Computed values

transition-state theory on HSE06-D3(BJ)//r2SCAN+rVV10 with a CCSD(T) cluster correction run on (101) surface of α-cristobalite SiO2 with 4.9 Q³ silanols per nm², reaction O-H* + SiMe2Cl2 → O-SiMe2Cl* + HCl (first ligand exchange), 1.63 nm² cell (remark: r2SCAN+rVV10 missed its lab check on barriers) finished: lg(k/s⁻¹) for passage over the barrier from the adsorbed state at 300 °C = 3.6, lg(k/s⁻¹) for passage over the barrier from the adsorbed state at 400 °C = 4.9